## Ag1 La7 Pt2 in P4/mbm
r2SCAN results
mean atomic volume: 31 A^3/atom

## Ba3Au2 in R-3
r2SCAN results
mean atomic volume: 38 A^3/atom

## H2 S1 Zr1 in Pmmn
r2SCAN results
mean atomic volume: 11 A^3/atom

## Al8 Ir2 Mn1 in Immm
r2SCAN results
mean atomic volume: 15 A^3/atom

## Li5Zn2Al2 in P-3m1
r2SCAN results
mean atomic volume: 15 A^3/atom

## Cm₂PoS₂ in P3̄m1
r2SCAN+rVV10 results
mean atomic volume: 28 A^3/atom

## Ge1 Pt3 in C2/m
r2SCAN results
mean atomic volume: 15 A^3/atom

## Br6 I1 K2 Na1 in P1̄
r2SCAN+rVV10 results
mean atomic volume: 33 A^3/atom

## Br2 Cl4 Cs2 Rh1 in I4/mmm
r2SCAN+rVV10 results
mean atomic volume: 30 A^3/atom

## YTaO2(TeO3)2 in Cmce
r2SCAN results
mean atomic volume: 14 A^3/atom

## Ga1 In2 Mg4 in Immm
r2SCAN results
mean atomic volume: 22 A^3/atom

## Cs2TiPo3 in Cmcm
r2SCAN+rVV10 results
mean atomic volume: 44 A^3/atom

## Fe1 H6 Th1 in R3̄m
r2SCAN results
mean atomic volume: 8 A^3/atom

## C5 Ir3 Sr4 in C2/m
r2SCAN results
mean atomic volume: 19 A^3/atom

## silver antimony selenide (AgSbSe₂) in I4₁/amd
r2SCAN results
mean atomic volume: 24 A^3/atom

## Cl1 Gd2 H2 I3 in P3m1
r2SCAN+rVV10 results
mean atomic volume: 25 A^3/atom